Computed values

With HSE06, we obtain for MgTiWO6 (R3, #146) a calculated minimum direct band gap of 4.55 eV and a calculated Eg (with SOC) of 4.35 eV. With HSE06, we obtain for B2OS2 (P-3m1, #164) a calculated minimum direct band gap of 5.14 eV. Calculations on Cs3CuSiTe4 (P2_12_12_1, #19) with HSE06 yield a calculated minimum direct band gap of 2.24 eV, a calculated Eg (with SOC) of 2.11 eV, a calculated density of 4.45 g/cm^3 and a formation energy ΔEcp relative to the most competing phases of 22 meV/atom. Calculations on Mg3MoO6 (R3, #146) with HSE06 yield a calculated minimum direct band gap of 4.16 eV, a calculated Eg (with SOC) of 3.97 eV, a calculated density of 4.21 g/cm^3 and a formation energy ΔEcp relative to the most competing phases of 64 meV/atom. Calculations on Cs2Hg2Cd4Te7 (P4_2nm, #102) with HSE06 yield a calculated minimum direct band gap of 1.76 eV, a calculated Eg (with SOC) of 1.54 eV, a calculated density of 5.84 g/cm^3 and a formation energy ΔEcp relative to the most competing phases of 15 meV/atom. Calculations on CdBeTeSe (R3m, #160) with HSE06 yield a calculated minimum direct band gap of 2.22 eV, a calculated density of 5.34 g/cm^3 and a formation energy ΔEcp relative to the most competing phases of 137 meV/atom. With r²SCAN, we obtain for TlSbS2 (P2_1/c, #14) a calculated minimum direct band gap of 1.46 eV. Experiment gives TlSbS2 (P-1) a smallest direct gap of 1.69 eV (300 K, reflectivity). Calculations on AlNbO3 (Pca2_1, #29) with HSE06 yield a calculated minimum direct band gap of 2.24 eV. With HSE06, we obtain for ScGeS3 (P-31m, #162) a calculated minimum direct band gap of 1.76 eV. With r²SCAN, we obtain for RuAl2 (P6222) a calculated minimum direct band gap of 0.91 eV. Calculations on Cs2Cu2SnSe4 (Ibam, #72) with HSE06 yield a calculated minimum direct band gap of 1.88 eV, a calculated density of 5.16 g/cm^3 and a formation energy ΔEcp relative to the most competing phases of 11 meV/atom. With HSE06, we obtain for SbAsS3 (Cmc2_1, #36) a calculated minimum direct band gap of 1.24 eV. With HSE06, we obtain for ZnIn2Ga2As4Te (R3m, #160) a calculated minimum direct band gap of 0.50 eV. Calculations on K4LiAlO4 (Pbca) with HSE06 yield a calculated minimum direct band gap of 4.28 eV. With HSE06, we obtain for PdBr2 (P21/c) a calculated minimum direct band gap of 2.29 eV. With HSE06, we obtain for MgAl2SiO6 (R3, #146) a calculated minimum direct band gap of 7.77 eV. Calculations on Cs4B6Bi5Sb6 (R3) with HSE06 yield a calculated minimum direct band gap of 0.78 eV, a calculated density of 5.09 g/cm^3 and a formation energy ΔEcp relative to the most competing phases of 61 meV/atom. With HSE06, we obtain for Na3Te2I (P6_3/mmc, #194) a calculated minimum direct band gap of 1.49 eV. Calculations on ZnFeO2 (P-4m2, #115) with PBE0 yield a calculated minimum direct band gap of 1.60 eV, a calculated density of 5.24 g/cm^3 and a formation energy ΔEcp relative to the most competing phases of 25 meV/atom. Calculations on YBO3 (R-3c, #167) with HSE06 yield a calculated minimum direct band gap of 7.06 eV, a calculated Eg (with SOC) of 7.04 eV, a calculated density of 4.14 g/cm^3 and a formation energy ΔEcp relative to the most competing phases of 35 meV/atom. With HSE06, we obtain for BaSiO3 (R-3m) a calculated minimum direct band gap of 5.59 eV. With r²SCAN, we obtain for Rb4Au3Br (Im-3m, #229) a calculated minimum direct band gap of 1.67 eV. With r2SCAN+U, we obtain for MgFeF4 (Cmmm, #65) a calculated minimum direct band gap of 3.35 eV. With HSE06, we obtain for Ag2ZnSnS4 (I-42m, #121) a calculated minimum direct band gap of 1.40 eV, a calculated density of 4.72 g/cm^3 and a formation energy ΔEcp relative to the most competing phases of 19 meV/atom. In the lab, Ag2ZnSnS4 (pirquitasite, I-4) shows a density of 4.822 g/cm³ (calculated from X-ray cell, X-ray diffraction).